Calculated properties

## K2FeF5 (space group C2/m)
r²SCAN results
largest local magnetic moment (spin contribution): 4.250 μB
lab value: K2FeF5 (Pna21): ordered moment = 3 μB (for Fe, extrapolated to 0 K)

## Rb2Fe2Zn4O7 (space group P42/mnm)
PBE+U results
largest local magnetic moment (spin contribution): 3.680 μB